First-principles data

r²SCAN run on Hf3AlB8 (P6/mmm) finished: resistivity times mean free path along worst axis = 31.4 ×10⁻¹⁶ Ω m²
r²SCAN run on Ni8GeSi7 (P-1) finished: resistivity times mean free path along worst axis = 16.4 ×10⁻¹⁶ Ω m²
r2SCAN+rVV10 run on La4SiSb2 (I-42d) finished: resistivity times mean free path along worst axis = 53.8 ×10⁻¹⁶ Ω m², spin polarisation of current = 7 %
r²SCAN run on ScMn2Ge2 (I4/mmm) finished: resistivity times mean free path along worst axis = 26.8 ×10⁻¹⁶ Ω m²
r²SCAN run on EuGa2O(BO3)2 (C2) finished: resistivity times mean free path along worst axis = 607 ×10⁻¹⁶ Ω m², spin polarisation of current = 1 %
r²SCAN run on Ta6CrRu3 (P21/m) finished: resistivity times mean free path along worst axis = 25.2 ×10⁻¹⁶ Ω m²
r²SCAN run on Pd4AuIn (C2/m) finished: resistivity times mean free path along worst axis = 11.3 ×10⁻¹⁶ Ω m²
r²SCAN run on Ba8SrGa2 (C2/m) finished: resistivity times mean free path along worst axis = 130 ×10⁻¹⁶ Ω m², spin polarisation of current = -22 %
r²SCAN run on NiIrSn2 (Pnnm) finished: resistivity times mean free path along worst axis = 19.7 ×10⁻¹⁶ Ω m²
r2SCAN+rVV10 run on AgIn3Bi2 (Cmcm) finished: resistivity times mean free path along worst axis = 23.0 ×10⁻¹⁶ Ω m²
r²SCAN run on LaScPt2Ga (I-4m2) finished: resistivity times mean free path along worst axis = 33.4 ×10⁻¹⁶ Ω m²
r²SCAN run on NiGaS2 (R3m) finished: resistivity times mean free path along worst axis = 56.3 ×10⁻¹⁶ Ω m²
r2SCAN+rVV10 run on Ag3GeTe4 (I-42m) finished: resistivity times mean free path along worst axis = 31.8 ×10⁻¹⁶ Ω m²
r²SCAN run on Ce8TaS17 (C2/m) finished: resistivity times mean free path along worst axis = 530 ×10⁻¹⁶ Ω m², spin polarisation of current = 100 %
r²SCAN run on TiPt2Zn2Ga (Pmc21) finished: resistivity times mean free path along worst axis = 76.4 ×10⁻¹⁶ Ω m²
r²SCAN run on Mg6Ag10In (P-31m) finished: resistivity times mean free path along worst axis = 12.0 ×10⁻¹⁶ Ω m²